DFT results

## orthorhombic Ba4Mg4AsP3O2 (Amm2)
HSE06 hybrid DFT results
energy of mixing from Ba2Mg2As2O and Ba2Mg2P2O in the I4/mmm structure: 1.901 meV/atom